We ran HSE06//r2SCAN+rVV10 on the (010) surface of β-Ga2O3, hydroxylated with 5.8 terminal and 5.8 bridging OH groups per nm², following replacement of 5.8 of these groups per nm² with fluorine atoms (A = 1.37 nm² per surface cell) and found that its energy of the highest occupied electronic state in the slab's upper half, with the vacuum level at zero is -9.23 eV and its LUMO energy of the top half of the slab with respect to the vacuum level is -4.54 eV.
We ran r2SCAN+rVV10 on initially bare Si0.5Ge0.5(100), with buckled dimers (p(2×2)), after adsorbing 8.2 Br per nm² (A = 1.23 nm² per surface cell) (remark: a rebuilt layer, which a real surface needn't reach; one random arrangement of the alloy; this method missed its lab check on level shifts) and found that its energy of the highest occupied electronic state in the slab's upper half, with the vacuum level at zero is -5.79 eV and its LUMO energy of the top half of the slab with respect to the vacuum level is -4.85 eV.
We ran r2SCAN+rVV10 on a reconstructed, initially clean β-Si3N4(0001) slab with 3 Cl substituted for each of 2.0 N atoms per nm² (A = 1.50 nm² per surface cell) (remark: a rebuilt layer, which a real surface needn't reach) and found that its energy of the highest occupied electronic state in the slab's upper half, with the vacuum level at zero is -7.03 eV and its LUMO energy of the top half of the slab with respect to the vacuum level is -2.03 eV.
We ran r2SCAN+rVV10 on α-cristobalite SiO2(101) with 4.9 preadsorbed F and 4.9 subsequently adsorbed HF per square nanometer (A = 1.63 nm² per surface cell) (remark: a rebuilt layer, which a real surface needn't reach) and found that its energy of the highest occupied electronic state in the slab's upper half, with the vacuum level at zero is -9.02 eV and its LUMO energy of the top half of the slab with respect to the vacuum level is -1.89 eV.
When the clean surface of amorphous InGaZnO4 following hydrogen adsorption to a coverage of 6.9 atoms/nm² (A = 1.16 nm² per surface cell) is calculated with HSE06//r2SCAN+rVV10 (remark: a rebuilt layer, which a real surface needn't reach; one patch of a glass that a learned potential made), the energy of the highest occupied electronic state in the slab's upper half, with the vacuum level at zero is -6.28 eV and the LUMO energy of the top half of the slab with respect to the vacuum level is -3.48 eV.
When initially bare GaN(10-10), after replacing 2.0 N per nm² by 3 Cl each (0.99 nm² cell) is calculated with HSE06//r2SCAN+rVV10, the energy of the highest occupied electronic state in the slab's upper half, with the vacuum level at zero is -8.39 eV and the LUMO energy of the top half of the slab with respect to the vacuum level is -4.43 eV.
When initially bare rutile TiO2(110), after replacing 5.2 O per nm² by 2 Cl each (1.15 nm² cell) is calculated with HSE06//r2SCAN+rVV10 (remark: a rebuilt layer, which a real surface needn't reach; sensitive to the slab's thickness), the energy of the highest occupied electronic state in the slab's upper half, with the vacuum level at zero is -9.01 eV and the LUMO energy of the top half of the slab with respect to the vacuum level is -5.72 eV.
When hydroxylated rutile SnO2(110), with 4.7 terminal OH and 4.7 bridging OH per nm², after replacing 4.7 OH per nm² by Cl (A = 1.29 nm² per surface cell) is calculated with HSE06//r2SCAN+rVV10 (remark: sensitive to the slab's thickness), the energy of the highest occupied electronic state in the slab's upper half, with the vacuum level at zero is -7.67 eV and the LUMO energy of the top half of the slab with respect to the vacuum level is -5.80 eV.
We ran HSE06//r2SCAN+rVV10 on AlN(10-10), with one NH2 on each top Al and one H on each top N, after adsorbing 8.6 HCl per nm² (0.93 nm² cell) and found that its energy of the highest occupied electronic state in the slab's upper half, with the vacuum level at zero is -7.11 eV and its LUMO energy of the top half of the slab with respect to the vacuum level is -2.30 eV.
When initially clean m-ZrO2(-111) with substitutional S_O at an areal density of 5.3 nm⁻² (A = 1.33 nm² per surface cell) is calculated with HSE06//r2SCAN+rVV10, the energy of the highest occupied electronic state in the slab's upper half, with the vacuum level at zero is -7.06 eV and the LUMO energy of the top half of the slab with respect to the vacuum level is -3.87 eV.
We ran HSE06//r2SCAN+rVV10 on structurally rearranged fluorine-bearing amorphous Al2O3 with 0.9 oxygen atoms per square nanometer each replaced by 2 F (A = 1.11 nm² per surface cell) (remark: one patch of a glass that a learned potential made) and found that its energy of the highest occupied electronic state in the slab's upper half, with the vacuum level at zero is -9.68 eV and its LUMO energy of the top half of the slab with respect to the vacuum level is -3.12 eV.
We ran r2SCAN+rVV10 on 4H-SiC(0001), with one H on each top Si atom, after adsorbing 4.1 HCl per nm² (A = 0.98 nm² per surface cell) (remark: a rebuilt layer, which a real surface needn't reach; on the hexagonally stacked one of this polytype's two terraces; this method missed its lab check on level shifts) and found that its energy of the highest occupied electronic state in the slab's upper half, with the vacuum level at zero is -6.82 eV and its LUMO energy of the top half of the slab with respect to the vacuum level is -3.82 eV.
When In2O3(111) (bixbyite phase, hydroxylated, 3.4 μ-OH/nm²) + 2.3 adsorbed HF/nm² (A = 1.78 nm² per surface cell) is calculated with r2SCAN+rVV10 (remark: a rebuilt layer, which a real surface needn't reach), the energy of the highest occupied electronic state in the slab's upper half, with the vacuum level at zero is -6.83 eV and the LUMO energy of the top half of the slab with respect to the vacuum level is -5.04 eV.
When pristine a-HfO2 after substitution of S for 5.0 O/nm² (A = 1.20 nm² per surface cell) is calculated with HSE06//r2SCAN+rVV10 (remark: a rebuilt layer, which a real surface needn't reach; one patch of a glass that a learned potential made), the energy of the highest occupied electronic state in the slab's upper half, with the vacuum level at zero is -7.53 eV and the LUMO energy of the top half of the slab with respect to the vacuum level is -3.40 eV.
We ran r2SCAN+rVV10 on initially bare MgO(100), after replacing 5.7 O per nm² by 2 F each (1.41 nm² cell) (remark: a rebuilt layer, which a real surface needn't reach) and found that its energy of the highest occupied electronic state in the slab's upper half, with the vacuum level at zero is -5.65 eV and its LUMO energy of the top half of the slab with respect to the vacuum level is -1.15 eV.
When Si(100)-(2×1):H (one H on each dimer atom) after adsorbing 1.7 HF per nm² (A = 1.18 nm² per surface cell) is calculated with HSE06//r2SCAN+rVV10 (remark: a rebuilt layer, which a real surface needn't reach; r2SCAN+rVV10 missed its lab check on level shifts), the energy of the highest occupied electronic state in the slab's upper half, with the vacuum level at zero is -5.69 eV and the LUMO energy of the top half of the slab with respect to the vacuum level is -3.78 eV.
When initially bare bixbyite Y2O3(111), after adsorbing 6.2 HCl per nm² (1.94 nm² cell) is calculated with HSE06//r2SCAN+rVV10 (remark: a rebuilt layer, which a real surface needn't reach), the energy of the highest occupied electronic state in the slab's upper half, with the vacuum level at zero is -7.78 eV and the LUMO energy of the top half of the slab with respect to the vacuum level is -2.11 eV.
When initially unpassivated InP(110) with chlorine adsorbed to an areal density of 5.4 atoms/nm² (A = 1.47 nm² per surface cell) is calculated with HSE06//r2SCAN+rVV10 (remark: a rebuilt layer, which a real surface needn't reach; r2SCAN+rVV10 missed its lab check on level shifts), the energy of the highest occupied electronic state in the slab's upper half, with the vacuum level at zero is -7.24 eV and the LUMO energy of the top half of the slab with respect to the vacuum level is -5.36 eV.
We ran HSE06//r2SCAN+rVV10 on a rearranged form of amorphous Ta2O5 with OH, after adsorbing 1.6 HF per nm² (1.27 nm² cell) (remark: one patch of a glass that a learned potential made) and found that its energy of the highest occupied electronic state in the slab's upper half, with the vacuum level at zero is -8.20 eV and its LUMO energy of the top half of the slab with respect to the vacuum level is -3.31 eV.
We ran r2SCAN+rVV10 on wurtzite ZnO(0001), hydroxylated at 5.6 bridging OH per nm², with Br substituted for 3.7 OH per nm² (A = 1.08 nm² per surface cell) (remark: the polar slab has an unscreened field) and found that its energy of the highest occupied electronic state in the slab's upper half, with the vacuum level at zero is -6.61 eV and its LUMO energy of the top half of the slab with respect to the vacuum level is -4.88 eV.